## CaGe₂RhY (C2/m)
DFT-r2SCAN results
Y 4d orbital occupancy per atom: 2.1
centroid of the occupied Y 4d PDOS (EF = 0): -2.49 eV
Rh 4d orbital occupancy per atom: 8.4
centroid of the occupied Rh 4d PDOS (EF = 0): -2.71 eV
Ge 4s orbital occupancy per atom: 1.4
centroid of the occupied Ge 4s PDOS (EF = 0): -8.74 eV

## In₂La₃Mg (P-3m1)
DFT-r2SCAN results
formation enthalpy: -0.5 eV/atom